[r2SCAN+SOC] tetragonal AgBiMo₄O₁₄ (I4, tetragonal): hole-band spin splitting = 21 meV, coefficient α of the SOC-induced valence-band spin splitting = 0.10 eV Å, spin splitting ΔCB = 110 meV
[r2SCAN+SOC] tetragonal InPO₄ (I4₁/amd, tetragonal): hole-band spin splitting = 0.00 meV, coefficient α of the SOC-induced valence-band spin splitting = 0.00 eV Å, spin splitting ΔCB = 0.00 meV, conduction band spin splitting parameter αc = 0.00 eV Å
[r2SCAN+SOC] tetragonal Cs₂TlVSe₄ (I4̄2m, tetragonal): hole-band spin splitting = 9 meV, coefficient α of the SOC-induced valence-band spin splitting = 0.11 eV Å, spin splitting ΔCB = 0.00 meV
[r2SCAN+SOC] trigonal CdCoIO₆ (P312, trigonal): hole-band spin splitting = 15 meV, coefficient α of the SOC-induced valence-band spin splitting = 0.10 eV Å, spin splitting ΔCB = 0.00 meV
[r2SCAN+SOC] K3NaCe2O6 (C2/m): hole-band spin splitting = 0.00 meV, coefficient α of the SOC-induced valence-band spin splitting = 0.00 eV Å, spin splitting ΔCB = 0.00 meV, conduction band spin splitting parameter αc = 0.00 eV Å
[r2SCAN+SOC] K2PdTeSe (Imm2): hole-band spin splitting = 120 meV, coefficient α of the SOC-induced valence-band spin splitting = 0.58 eV Å, spin splitting ΔCB = 58 meV
[r2SCAN+SOC] rhombohedral Fr₄HgP₂ (R3̄m, rhombohedral): hole-band spin splitting = 0.00 meV, coefficient α of the SOC-induced valence-band spin splitting = 0.00 eV Å, spin splitting ΔCB = 0.00 meV, conduction band spin splitting parameter αc = 0.00 eV Å
[r2SCAN+SOC] monoclinic CsRbGeOSeS (C2/m, monoclinic): hole-band spin splitting = 0.00 meV, coefficient α of the SOC-induced valence-band spin splitting = 0.00 eV Å, spin splitting ΔCB = 0.00 meV, conduction band spin splitting parameter αc = 0.00 eV Å
[r2SCAN+SOC] orthorhombic Sr₂CdP₂ (Cmc2₁, orthorhombic): hole-band spin splitting = 0.00 meV, spin splitting ΔCB = 0.00 meV
[r2SCAN+SOC] Rb3BaZn2F9 (P-3m1): hole-band spin splitting = 0.00 meV, coefficient α of the SOC-induced valence-band spin splitting = 0.00 eV Å, spin splitting ΔCB = 0.00 meV, conduction band spin splitting parameter αc = 0.00 eV Å
[r2SCAN+SOC] stenonite (Sr₂Al(CO₃)F₅): hole-band spin splitting = 0.00 meV, coefficient α of the SOC-induced valence-band spin splitting = 0.00 eV Å, spin splitting ΔCB = 0.00 meV, conduction band spin splitting parameter αc = 0.00 eV Å
[r2SCAN+SOC] monoclinic ordered Hf₀.₅Ti₀.₅O₂ (P2/c, monoclinic): hole-band spin splitting = 0.00 meV, coefficient α of the SOC-induced valence-band spin splitting = 0.00 eV Å, spin splitting ΔCB = 0.00 meV, conduction band spin splitting parameter αc = 0.00 eV Å
[r2SCAN+SOC] cubic Ra₂CdWO₆ (Fm3̄m, cubic): hole-band spin splitting = 0.00 meV, coefficient α of the SOC-induced valence-band spin splitting = 0.00 eV Å, spin splitting ΔCB = 0.00 meV, conduction band spin splitting parameter αc = 0.00 eV Å
[r2SCAN+SOC] monoclinic Ag₃Br₂Cl₃ (Cm, monoclinic): hole-band spin splitting = 54 meV, spin splitting ΔCB = 26 meV, conduction band spin splitting parameter αc = 0.89 eV Å
[r2SCAN+SOC] rhombohedral Sr₃Ta₄O₁₂F₂ (R3̄m, rhombohedral): hole-band spin splitting = 0.00 meV, coefficient α of the SOC-induced valence-band spin splitting = 0.00 eV Å, spin splitting ΔCB = 0.00 meV, conduction band spin splitting parameter αc = 0.00 eV Å
[r2SCAN+SOC] Cu2In2SiS6 (Cc): hole-band spin splitting = 0.00 meV, coefficient α of the SOC-induced valence-band spin splitting = 0.06 eV Å, spin splitting ΔCB = 0.00 meV